Simulation summary

Nb2MoRu (Fm-3m), W_Mo, on 1 of 8 sublattice sites
functional: HSE06
remark: doubtful: it includes the strain energy of another functional's geometry
substitutional energy: 0.42 eV

In5Ga3Te4Se4 (P3m1), I_Se (site 2 of 4), on 1 of 12 sublattice sites
functional: rVV10
substitutional energy: 0.28 eV

Ga2Al3N5 (Imm2), Sn_Al (site 2 of 2), on 1 of 15 sublattice sites
functional: PET-OMat-S (machine-learned potential)
substitutional energy: 3.66 eV

Ga3AlN3P (R3m), As_N, on 1 of 12 sublattice sites
functional: r2SCAN
substitutional energy: 1.26 eV

cinnabar-type HgSe, Sn_Se, on 1 of 12 sublattice sites
functional: HSE06+D3(BJ)
remark: doubtful: it includes the strain energy of another functional's geometry
substitutional energy: 1.76 eV

V5Se4 (I4/m), Au_V (12-fold site), on 1 of 15 sublattice sites
functional: PET-OMat-S (machine-learned potential)
substitutional energy: 1.80 eV

Au5Ag4Al (P4/mmm), Hg_Al, on 1 of 4 sublattice sites
functional: PET-OMat-S (machine-learned potential)
substitutional energy: 1.58 eV

Ca5In (P4/mmm), Pb_In, on 1 of 4 sublattice sites
functional: mBEEF
remark: doubtful: it includes the strain energy of another functional's geometry
substitutional energy: -0.30 eV

GeSe2 (C2/m), Te_Se, on 1 of 24 sublattice sites
functional: rVV10
substitutional energy: 0.38 eV

K3Na3Nb8P5O35 (R32), F substituting for O (site 6 of 7), 1 in 35
functional: TM
remark: doubtful: it includes the strain energy of another functional's geometry
substitutional energy: 0.76 eV

Sn4GeSi3 (Amm2), P_Ge, on 1 of 4 sublattice sites
functional: PBEsol
substitutional energy: 0.16 eV

MgSiO3 ilmenite, W_Mg, on 1 of 14 sublattice sites
functional: PBEsol
substitutional energy: 8.28 eV

TiW2 (Fd-3m), V substituting for Ti, 1 in 8
functional: SCAN
remark: doubtful: it includes the strain energy of another functional's geometry
substitutional energy: 1.09 eV

rock-salt ScN, Rh_Sc, on 1 of 27 sublattice sites
functional: MACE-MPA-0 (machine-learned potential)
substitutional energy: 5.31 eV

Pt3B2 (R-3c), C substituting for B, 1 in 16
functional: AM05
remark: doubtful: it includes the strain energy of another functional's geometry
substitutional energy: 3.03 eV

TiMo2Si2C5 (R3m), Ta substituting for Ti, 1 in 4
functional: r2SCAN
substitutional energy: 0.48 eV

3R-YCuO2, La_Y, on 1 of 7 sublattice sites
functional: PBEsol
substitutional energy: 0.55 eV

Mg13Ag2 (P-1), Au_Ag, on 1 of 6 sublattice sites
functional: PBEsol
substitutional energy: -0.90 eV

YB4 (P4/mbm), Ca_Y, on 1 of 8 sublattice sites
functional: HSE06
substitutional energy: 1.26 eV

D024 TiPd3 (P6_3/mmc), W_Pd (site 2 of 2), on 1 of 36 sublattice sites
functional: r2SCAN
remark: doubtful
substitutional energy: 2.44 eV

BaLaAgS3 (Cmcm), Br_S (5-fold site), on 1 of 18 sublattice sites
functional: TM
remark: doubtful: it includes the strain energy of another functional's geometry
substitutional energy: 0.61 eV

ScHfPd6 (P4/mmm), Co substituting for Pd (next to 8 Pd and 4 Sc), 1 in 24
functional: HSE06
remark: doubtful: it includes the strain energy of another functional's geometry
substitutional energy: 0.99 eV

FePt6Cu (P4/mmm), Zn substituting for Cu, 1 in 4
functional: SevenNet-0 (machine-learned potential)
substitutional energy: -0.84 eV

Li2Ti3O7 (P2_1/m), Nb_Ti (site 3 of 3), on 1 of 12 sublattice sites
functional: PET-OMat-S (machine-learned potential)
substitutional energy: 1.64 eV

L12 Ni3Ge, Rh_Ge, on 1 of 8 sublattice sites
functional: PET-OMat-S (machine-learned potential)
substitutional energy: 1.79 eV

LiCd2GaSe4 (I-4), Na_Li, on 1 of 4 sublattice sites
functional: HSE06
substitutional energy: 0.56 eV

LiZrRhSn (F-43m), Ni_Rh, on 1 of 8 sublattice sites
functional: vdW-DF-C09
remark: doubtful: it includes the strain energy of another functional's geometry
substitutional energy: 1.68 eV

Na2AgPbCl6 (R3), Ca_Na (site 1 of 2), on 1 of 8 sublattice sites
functional: r²SCAN+SOC
substitutional energy: -3.70 eV

Ta4CuGa (I422), Ni_Cu, on 1 of 4 sublattice sites
functional: HSE06
substitutional energy: -0.66 eV

LaIr2SnGe (P4/nmm), Al_Ge, on 1 of 8 sublattice sites
functional: GAM
substitutional energy: 0.28 eV

Sn2Ge3 (Cm), Bi substituting for Sn (site 1 of 4), 1 in 12
functional: PET-OMat-S (machine-learned potential)
substitutional energy: 0.58 eV

CdI2-type HfTe2, Sb_Te, on 1 of 18 sublattice sites
functional: HSE06+D3(BJ)
substitutional energy: 1.45 eV